DFT results

[rev-vdW-DF2] AlCl3 on Al/Ir-terminated IrAl(110) in the presence of preadsorbed CH2CHCH2 (2.9 × 10¹⁴ cm⁻²), simulation cell of 1.02 nm² in the surface plane: shortest bond from adsorbate Al to surface Ir = 2.45 Å, shortest bond from adsorbate Cl to surface Ir = 2.54 Å, longest Al-Cl bond length within the adsorbate = 2.32 Å